Computed values

Compound	Symmetry	Case	Theory	Remark	Result	observed
Ca₂CrF₆	Imma, orthorhombic	-	GGA-PBE	-	formation energy -3.33 eV/atom	-
TiTaTe₄	P-3m1, trigonal	-	r²SCAN+rVV10	-	density 7.49 g/cm³; energy above competing phases 19 meV/atom; cohesive energy 4.49 eV/atom; states at Fermi level 0.60 per eV per atom	-
Na₂PbTiO₄	C2, monoclinic	spin-unpolarized	r²SCAN	-	density 4.97 g/cm³	-
Cs2NiAs2	Cmcm	-	r²SCAN	the magnetic order is undecided	largest atomic moment 0.29 μB; magnetisation 0.00 T; size of the spin polarisation at Fermi level 0.0 %; lead of parallel spins over the best other order -2 meV per magnetic atom	-
KTlI2	Cmm2	-	r²SCAN	-	formation energy -1.19 eV/atom	-
Mn₂O(PO₄)	C2/c, monoclinic	-	r²SCAN+rVV10	-	spin polarisation of a current along its best direction 0.0 %; largest altermagnetic splitting 0.00 eV; mean altermagnetic splitting 0.000 eV; lead of the best altermagnetic order over the best other -0.7 meV per magnetic atom	-
LiCrS₂	Fd-3m, cubic	-	r²SCAN	-	density 3.24 g/cm³; energy above competing phases 16 meV/atom; cohesive energy 4.03 eV/atom	LiCrS2 (ordered NiAs type, P-3m1): density 3.26 g/cm³ (X-ray density, X-ray diffraction)
Na2ZrWN4	I-4	gap: HSE06, wavelength: 589, thickness: 500	an independent-particle absorption spectrum (r²SCAN, shifted to HSE06's gap)	-	theoretical height of the onset of absorption above the band gap 0.12 eV; spread of the onset of absorption between polarisations 0.00 eV; absorption coefficient at 589 nm 0.00 per μm; limiting solar efficiency of a film 500 nm thick 0.3 %; refractive index at 589 nm 2.42; birefringence at 589 nm 0.119	-
Li3Co2RuO6	C2/m	-	r²SCAN	-	density 5.47 g/cm³; energy above competing phases 59 meV/atom; cohesive energy 4.74 eV/atom	-
CuNiBr₄	Pc, monoclinic	-	a study of an altermagnet's splitting in HSE06 (with r²SCAN+U+rVV10's k-mesh correction)	-	mean altermagnetic splitting in HSE06 0.046 eV	-
TlCuS	P4/nmm, tetragonal	-	r²SCAN+rVV10	-	bulk modulus 37 GPa	-
Mg3TeSeS	P21	-	r²SCAN+rVV10	-	volume 26.9 Å³/atom	-
NaYBr4	P2/m	-	GGA-PBE	-	theoretical least direct gap 3.38 eV	-
beta-arsenic tritelluride	-	-	r²SCAN+rVV10	-	magnetic moment 0.00 μB/atom	-
Li₅Ni₃O₈	P-1, triclinic	-	r²SCAN	-	density 4.45 g/cm³; energy above competing phases 95 meV/atom; cohesive energy 4.33 eV/atom; states at Fermi level 0.20 per eV per atom	-
Li₆Mn₃Sn₅O₁₆	P1, triclinic	-	r²SCAN+U	-	largest atomic moment 4.18 μB; magnetisation 0.00 T; lead of parallel spins over the best other order -16 meV per magnetic atom	-
cubic calcium hexafluorozirconate	Fm-3m, cubic	-	r²SCAN	-	magnetic moment 0.00 μB/atom	-
rock-salt HoTe	Fm-3m	-	r²SCAN	-	density 8.51 g/cm³; states at Fermi level 0.54 per eV per atom	-
CsSrPS₄	P2₁, monoclinic	-	GGA-PBE	-	magnetic moment 0.00 μB/atom	-
LiLuO₂	R-3m, rhombohedral	-	GGA-PBE	-	formation energy -2.81 eV/atom	-
ThV₂O₆	C2/m, monoclinic	-	r²SCAN	-	lead of parallel spins over the best other order -3 meV per magnetic atom	-
Fe₂OCl₄	C2/m, monoclinic	-	r²SCAN+U+rVV10	-	theoretical least direct gap 2.40 eV	-
IrTeBr	P21/m	-	r²SCAN+D4	-	formation energy -0.31 eV/atom	-
Zn₄FeScO₇	P3m1, trigonal	-	r²SCAN+U	-	volume 11.7 Å³/atom	-
Cs3AgI4	I-43m	-	r²SCAN+rVV10	-	theoretical band gap 3.64 eV	-
SrNdFeO₄	I4mm, tetragonal	-	r²SCAN+U	-	density 6.28 g/cm³; energy above competing phases 4 meV/atom	-
Cs₂GeIF₅	P-6, hexagonal	-	r²SCANh	-	theoretical band gap 4.12 eV	-
FeAl3O6	R3	-	GGA-PBEsol	-	theoretical least direct gap 0.96 eV	-
K₂RhTe₂	Immm, orthorhombic	-	r²SCAN	the magnetic order is undecided	magnetic moment 0.20 μB/atom	-
Ca2CrCl6	C2	-	r²SCAN+U	-	density 1.78 g/cm³; energy above competing phases 24 meV/atom	-
PtS	P42/mmc	-	r²SCAN	-	theoretical least direct gap 0.79 eV	optical gap 0.8 eV (300 K, direct)
Cs₂NiI₂Br₄	I4/mmm, tetragonal	-	r²SCAN+rVV10	-	density 4.88 g/cm³; energy above competing phases 79 meV/atom; cohesive energy 2.81 eV/atom	-